First-principles data

Crystal & Space group & System & Theory & Remark & Result \\
\hline
a-InGaZnO4 (cooling rate 270 K/ps) & - & In atom (bonded to 5 O; to 6 O without the defect; 3.53 Å from the defect) at interstitial H (charge -1; as a hydroxyl; nearest metals Zn at 2.6 Å, Zn at 2.7 Å, Zn at 2.8 Å, In at 2.9 Å and In at 3.3 Å) & HSE06 on r²SCAN geometries & such values missed their lab check, which had only other elements; a learned potential made the glass; metals trap two of the electrons, and in HSE06 such forms are almost never as stable as charge +1; includes a lasting rearrangement of the glass & quadrupole coupling C_Q of ¹¹⁵In -330 MHz \\
hydrogen interstitial (H_i) in a-In-Ga-Zn-O with In:Ga:Zn = 1:3:6 & - & O-Ga2Zn2 sites, averaged & DFT (r2SCAN) & a learned potential made the glass; not checked against measurements & energy relative to the average O site (charge +1) 0.38 eV \\
reaction Mo(CH3C(CH2)(CH3)N)((CH3)3CN)* → Mo((CH3)3CN)* + CH3C(CH2)(CH3)N* on Si-terminated hexagonal MoSi2(10-11) & - & - & rev-vdW-DF2 & this method puts whole depositions too far uphill & reaction energy (each species adsorbed separately) 0.12 eV \\
a shorted capacitor of tetragonal (P42/nmc) Hf0.5Zr0.5O2 (100) between Si-ended CoSi2(001) electrodes & - & 8 cation planes thick, ordered alloy, clamped to the polar phase's lattice, pseudocubic indices, fourfold axis in the plane along the polar phase's long axis, fluorite-type CoSi2 strained to fit the film, abrupt single-domain model, at the wider of its two interfaces & r²SCAN+rVV10 & not checked against measurements; the electrode is strained by up to 5.1%; the film didn't stay uniform, so its phase and any polarization are only the starting ones; the film reconstructed here & areal density of contacts from the film's Hf to the electrode's Si 15.1 per nm²; shortest length of contacts from the film's Hf to the electrode's Si 2.96 Å; mean length of contacts from the film's Hf to the electrode's Si 3.10 Å \\
gas-phase ion-pair formation e⁻ + ZrMeCl2 → ZrCl2⁺ + CH3⁻ + e⁻ & - & - & B2GP-PLYP-D3(BJ)//ωB97X-D3(BJ) & not checked against measurements & thermochemical threshold energy at 0 K 10.40 eV \\
Mo(110) with a terrace O density of 8.0 per nm² & - & etch step *MoO + *O → MoO2(g) (the Mo is an adatom, and takes O from the terrace), 1.12 nm^2 surface supercell & rev-vdW-DF2//r²SCAN+rVV10 & not checked against measurements; the open-shell product is less sure & desorption energy of the gaseous product 4.55 eV; desorption energy of the gaseous product (from its lowest adsorbed form found) 5.13 eV \\
monoclinic HfO2(001) on amorphous SiO2 & - & Si atom (bonded to 4 O at 1.59 to 1.67 Å; 3.2 Å from the defect's centre; 1.2 Å into the amorphous SiO2 from the interface) at interstitial Hf (charge +4; 1.4 Å into the amorphous SiO2 from the interface) in a stack & r²SCAN ΔSCF on HSE06 geometries & atoms' shifts narrowly missed their lab check; one small model of the interface; includes a wider rearrangement of the stack; atoms move off their sites; the frozen core made Si's shifts 12% too large in test molecules & core-level Si 2p binding-energy shift (relative to the same atom without the defect) 1.17 eV \\
SiH(NMe2)3 adsorbed on AlN(0001), with NH2 on three in four of the top Al atoms and NH3 on the rest & - & intact molecule, surface coverage 1.00 nm^-2 & r²SCAN+rVV10 & the slab has an unscreened polarization field & net Bader charge on the adsorbate 0.00 e; vacuum level shift on adsorption -0.29 eV \\
alpha-antimony telluride & - & F_i, chemical potentials referenced to the elemental phases & rev-vdW-DF2 with HSE06 band edges & an unsure finite-size correction; a lower state may be missing; not checked against measurements & formation energy with Fermi level in mid gap -2.38 eV; most stable charge with Fermi level in mid gap -1 e \\
ruthenium aluminide (RuAl) & Pm-3m, cubic & Co_Ru & DFT (r2SCAN) & it's magnetic in only some functionals & relaxation volume (216-site supercell) -3.4 Å³; distance from the defect atom to the nearest Al atom 2.56 Å; Bader charge of the Co defect atom -1.22 e; local magnetic moment of the Co defect atom along the cell's 0.37 μB \\
HfO2 with the monoclinic P21/c structure, In acceptors on 12.5% of the cation sublattice, O-site vacancies (3.12%) providing charge compensation & - & no applied stress, one SQS realization with cell contents Hf28In4O62 & HSE06 on r²SCAN+rVV10 geometries & not checked against measurements & energy relative to the polar Pca21 phase -65.0 meV per formula unit \\
electron-impact ion-pair formation from gas-phase Cu(CO)3 producing Cu(CO)2⁻ and CO⁺ & - & - & B2GP-PLYP-D3(BJ)//ωB97X-D3(BJ) & not checked against measurements & thermochemical threshold energy at 0 K 14.17 eV \\
β-silicon nitride & - & P_Si–C_Si pair, charge +1, Cs symmetry, local vibrational mode: the highest of 5, mainly a stretch of N-C & RPBE at r²SCAN's lattice & - & harmonic wavenumber 1274 cm-1 \\
gaseous B(SiH3)3 & - & name: tris(silyl)borane & B2GP-PLYP-D3(BJ)//ωB97X-D3(BJ) & not checked against measurements & vertical ionization energy 9.86 eV; adiabatic ionization energy (the cation is rearranged) 8.62 eV; vertical electron affinity 1.48 eV; adiabatic electron affinity 1.88 eV; anion vertical detachment energy 2.22 eV \\
tetrahydrofuran adsorbed on hydroxylated α-Al2O3(0001), with 15.3 bridging OH per nm² & - & intact molecule, surface coverage 0.73 nm^-2 & r²SCAN+rVV10 & - & net Bader charge on the adsorbate 0.01 e; vacuum level shift on adsorption -0.28 eV \\
YH2(NH2) → YH(NH2) + H (gas phase) & - & - & r²SCAN-D4//ωB97X-D3(BJ) & not checked against measurements & bond dissociation energy at 0 K 2.97 eV \\